Crystal; Symmetry; Method; Remark; Enthalpy of mixing ΔH_mix from the P-6 end members TaVN2 and NbVN2 [meV per atom]
hexagonal tantalum niobium vanadium nitride Ta2NbV3N6; P-6, no. 174; DFT (r2SCAN); doubtful: it includes the strain energy of another functional's geometry; -5.011